Computed values

| crystal | symmetry | theory | strongest infrared line [cm-1] | strongest infrared line's intensity [km/mol] | total infrared intensity [km/mol] | highest polar longitudinal frequency [cm-1] |
|---|---|---|---|---|---|---|
| ScPSe2S2 | P-1 | r2SCAN+rVV10 and r2SCAN | 448 | 427 | 2003 | 551 |
| pyrochlore Ho2Ru2O7 | - | PBEsol+U | 581 | 5155 | 11194 | 694 |
| LaInPO | R-3m | r2SCAN | 256 | 1649 | 3894 | 521 |
| LaPdF6 | P-1 | r2SCAN and HSE06 | 507 | 594 | 2436 | 607 |
| Y3NiAlS7 | P6_3 | r2SCAN and HSE06 | 217 | 1285 | 5971 | 503 |
| IrSbS4 | C2/m | r2SCAN+rVV10 and r2SCAN | 253 | 376 | 1001 | 365 |
| WSe6ICl6 | P-1 | r2SCAN+U+rVV10 and HSE06 | 310 | 646 | 2437 | 339 |
| Ag3BiTe3 | R-3 | r2SCAN+rVV10 and r2SCAN | 87 | 643 | 1963 | 140 |
| RbAuS | Cmcm | r2SCAN+rVV10 and r2SCAN | 320 | 104 | 265 | 345 |
| HgCd2Te2Se | Cmc2_1 | r2SCAN+rVV10 and r2SCAN | 137 | 229 | 872 | 195 |
| apatite-type Ba5Mn3O12F | - | r2SCAN+U and HSE06 | 764 | 5206 | 12356 | 853 |
| K2Li14Zr3O14 | Immm | r2SCAN | 517 | 4236 | 20224 | 760 |